{"compound": "the Σ3 (11-1)/(-1-15)[1-10] asymmetric tilt grain boundary in rock-salt TiN", "method": "r²SCAN", "remark": "a lower structure may exist", "radius of the largest interstitial hole, to the nearest nucleus [Å]": 1.98}
{"compound": "Σ3 (110)/(114)[1-10] asymmetric tilt grain boundary in fluorite CoSi2", "method": "r²SCAN", "remark": "may include another fault beside the boundary; a lower structure may exist; may depend on the cell's size", "radius of the largest interstitial hole, to the nearest nucleus [Å]": 2.34}
{"compound": "symmetrical [1-10] tilt boundary on the (337) plane (Σ = 67) in f.c.c. iridium", "method": "r²SCAN", "radius of the largest interstitial hole, to the nearest nucleus [Å]": 2.12}
{"compound": "Σ3 (441)/(225)[1-10] asymmetric tilt GB in B1-MgO", "method": "r²SCAN", "radius of the largest interstitial hole, to the nearest nucleus [Å]": 1.98}
{"compound": "Σ75 (7-51)[11-2] symmetric tilt grain boundary in CsCl-type RuAl", "method": "r²SCAN", "remark": "may depend on the cell's size", "radius of the largest interstitial hole, to the nearest nucleus [Å]": 2.27}
{"compound": "(312) twin interface in NiSi (MnP type)", "method": "r²SCAN", "remark": "a lower structure may exist", "radius of the largest interstitial hole, to the nearest nucleus [Å]": 2.18}
{"compound": "antiphase boundary on (0 1 1) with displacement vector 1/2[1 0 0] in fluorite PtAl2", "method": "r²SCAN", "radius of the largest empty sphere, measured to the nearest nucleus [Å]": 2.57}
{"compound": "Σ37 (610)[001] symmetric tilt grain boundary in bcc Mo", "method": "r²SCAN", "radius of the largest interstitial hole, to the nearest nucleus [Å]": 2.33}
{"compound": "(114)[1-10] symmetric tilt GB in C11b-structured MoSi2", "method": "r²SCAN", "radius of the largest interstitial hole, to the nearest nucleus [Å]": 2.00}
{"compound": "bcc W symmetric tilt GB (Σ57, rotation axis [-111], GB plane (871))", "method": "r²SCAN", "radius of the largest interstitial hole, to the nearest nucleus [Å]": 2.05}
{"compound": "(40-43) twin interface in MoP (WC type)", "method": "r²SCAN", "radius of the largest interstitial hole, to the nearest nucleus [Å]": 2.30}
{"compound": "[1-210] symmetric tilt grain boundary with (40-45) boundary plane in hcp Ru", "method": "r²SCAN", "radius of the largest interstitial hole, to the nearest nucleus [Å]": 2.09}